Calculated properties

Compound & Space group & Case & Functional & Remark & Result \\
\hline
V₂N & P3̄1m & Hᵢ defect, another low site, H next to 6 V and 2 N, 1.96 Å from the nearest ideal V site & r2SCAN & - & nearest H–V separation 1.97 Å; nearest H–N separation 2.31 Å \\
V & Im3̄m & H trapped at a vacancy, H next to 5 V & r2SCAN & run without spin, though r2SCAN would give the crystal moments & nearest H–V separation 1.79 Å; H–vacancy distance (vacancy on the nearest ideal V site) 1.29 Å \\
VN & P-6m2 & H trapped at a vacancy of N, H next to 6 V and 8 N & r2SCAN & - & nearest H–V separation 2.10 Å; nearest H–N separation 2.62 Å; H–vacancy distance (vacancy on the nearest ideal N site) 0.00 Å \\
V₂AlC & P6₃/mmc & H trapped at a vacancy of V, H next to 3 V, one Al atom moved from its own site to a site of V & r2SCAN & - & nearest H–V separation 1.88 Å; H–vacancy distance (vacancy on the nearest ideal Al site) 1.24 Å \\